{"formula": "half-Heusler HfNiSn", "sg": "F-43m", "xc": "LAK", "compression modulus [GPa]": 122}